Compound & Method & Result \\
\hline
PtTeSe on PtS2 & HSE06 with r2SCAN's spin-orbit shift & computed band gap of PtS$_{2}$ 2.62 eV; computed band gap of PtTeSe 1.13 eV \\
CdI2 on Mo0.75W0.25Te2 & HSE06 with r2SCAN's spin-orbit shift & computed band gap of Mo$_{0.75}$W$_{0.25}$Te$_{2}$ 1.33 eV; computed band gap of CdI$_{2}$ 3.12 eV \\
bilayer with MoSTe on top of GaSe & HSE06 with r2SCAN's spin-orbit shift & computed band gap of GaSe 2.98 eV; computed band gap of MoSTe 1.49 eV \\
bilayer with Bi$_{2}$Te$_{2}$Se on top of SnSe$_{2}$ & HSE06 with r2SCAN's spin-orbit shift & computed band gap of SnSe$_{2}$ 1.45 eV \\
bilayer with In2Se3-oct on top of arsenene & HSE06 with r2SCAN's spin-orbit shift & computed band gap of arsenene 2.12 eV; computed band gap of In$_{2}$Se$_{3}$-oct 1.50 eV \\
bilayer with BN on top of MoSe$_{2}$ & HSE06 with r2SCAN's spin-orbit shift & computed band gap of MoSe$_{2}$ 1.79 eV; computed band gap of BN 5.65 eV \\
BiBrTe on PtTeS & HSE06 with r2SCAN's spin-orbit shift & computed band gap of PtTeS 1.23 eV; computed band gap of BiBrTe 1.41 eV \\
bilayer with ZrSSe on top of WTeS & HSE06 with r2SCAN's spin-orbit shift & computed band gap of WTeS 1.65 eV; computed band gap of ZrSSe 1.38 eV \\
MoTeS on MoS2 & HSE06 with r2SCAN's spin-orbit shift & computed band gap of MoS$_{2}$ 2.07 eV; computed band gap of MoTeS 1.49 eV \\
GaSe on WTeS & HSE06 with r2SCAN's spin-orbit shift & computed band gap of WTeS 1.65 eV; computed band gap of GaSe 2.98 eV \\
bilayer with ZrNCl on top of InSe & HSE06 with r2SCAN's spin-orbit shift & computed band gap of InSe 2.39 eV; computed band gap of ZrNCl 2.88 eV \\
bilayer with In2Se3-tet on top of BiTeBr & HSE06 with r2SCAN's spin-orbit shift & computed band gap of BiTeBr 1.41 eV; computed band gap of In$_{2}$Se$_{3}$-tet 1.50 eV \\
bilayer with WSSe on top of CdPSe$_{3}$ & HSE06 with r2SCAN's spin-orbit shift & computed band gap of CdPSe$_{3}$ 2.37 eV; computed band gap of WSSe 1.90 eV \\
bilayer with LaOBr on top of PtSe$_{2}$ & HSE06 with r2SCAN's spin-orbit shift & computed band gap of PtSe$_{2}$ 1.74 eV; computed band gap of LaOBr 5.54 eV \\
bilayer with YOI on top of GeI$_{2}$ & HSE06 with r2SCAN's spin-orbit shift & computed band gap of GeI$_{2}$ 2.66 eV; computed band gap of YOI 4.44 eV \\
bilayer with WSe$_{2}$ on top of ZrNCl & HSE06 with r2SCAN's spin-orbit shift & computed band gap of ZrNCl 2.88 eV; computed band gap of WSe$_{2}$ 1.72 eV \\
bilayer with MoSTe on top of antimonene & HSE06 with r2SCAN's spin-orbit shift & computed band gap of antimonene 1.47 eV; computed band gap of MoSTe 1.49 eV \\
bilayer with HfNCl on top of GaS & HSE06 with r2SCAN's spin-orbit shift & computed band gap of GaS 3.30 eV; computed band gap of HfNCl 3.37 eV \\
bilayer with SrFI on top of ZrNBr & HSE06 with r2SCAN's spin-orbit shift & computed band gap of ZrNBr 2.58 eV; computed band gap of SrFI 5.42 eV \\
bilayer with InOCl on top of PdS$_{2}$ & HSE06 with r2SCAN's spin-orbit shift & computed band gap of PdS$_{2}$ 2.21 eV; computed band gap of InOCl 4.25 eV \\
bilayer with W$_{0.75}$Mo$_{0.25}$Se$_{2}$ on top of MoSSe & HSE06 with r2SCAN's spin-orbit shift & computed band gap of MoSSe 1.94 eV; computed band gap of W0.75Mo0.25Se2 1.74 eV \\
bilayer with MoSe$_{2}$ on top of WTeS & HSE06 with r2SCAN's spin-orbit shift & computed band gap of WTeS 1.65 eV; computed band gap of MoSe$_{2}$ 1.79 eV \\
bilayer with W$_{0.75}$Mo$_{0.25}$Se$_{2}$ on top of WSi$_{2}$N$_{4}$ & HSE06 with r2SCAN's spin-orbit shift & computed band gap of WSi$_{2}$N$_{4}$ 2.73 eV; computed band gap of W0.75Mo0.25Se2 1.74 eV \\
bilayer with InSe on top of WS$_{2}$ & HSE06 with r2SCAN's spin-orbit shift & computed band gap of WS$_{2}$ 2.04 eV; computed band gap of InSe 2.39 eV \\
bilayer with W$_{0.25}$Mo$_{0.75}$S$_{2}$ on top of ZrS$_{2}$ & HSE06 with r2SCAN's spin-orbit shift & computed band gap of ZrS$_{2}$ 1.98 eV; computed band gap of W0.25Mo0.75S2 2.06 eV \\
bilayer with Bi$_{2}$Te$_{3}$ on top of ZrSe$_{3}$ & HSE06 with r2SCAN's spin-orbit shift & computed band gap of ZrSe$_{3}$ 1.22 eV \\
bilayer with MgAl$_{2}$S$_{4}$ on top of antimonene & HSE06 with r2SCAN's spin-orbit shift & computed band gap of antimonene 1.47 eV; computed band gap of MgAl$_{2}$S$_{4}$ 3.02 eV \\
bilayer with SnO on top of MoSSe & HSE06 with r2SCAN's spin-orbit shift & computed band gap of MoSSe 1.94 eV; computed band gap of SnO 3.96 eV \\
ZrSe2 on HfNBr & HSE06 with r2SCAN's spin-orbit shift & computed band gap of HfNBr 2.97 eV; computed band gap of ZrSe$_{2}$ 1.08 eV \\
bilayer with PtSeS on top of PtSe$_{2}$ & HSE06 with r2SCAN's spin-orbit shift & computed band gap of PtSe$_{2}$ 1.74 eV; computed band gap of PtSeS 2.11 eV \\
bilayer with Ca(OH)$_{2}$ on top of PbI$_{2}$ & HSE06 with r2SCAN's spin-orbit shift & computed band gap of PbI$_{2}$ 2.54 eV; computed band gap of Ca(OH)$_{2}$ 5.13 eV \\
bilayer with W$_{0.5}$Mo$_{0.5}$S$_{2}$ on top of PtTe$_{2}$ & HSE06 with r2SCAN's spin-orbit shift & computed band gap of PtTe$_{2}$ 0.646 eV; computed band gap of W0.5Mo0.5S2 2.05 eV \\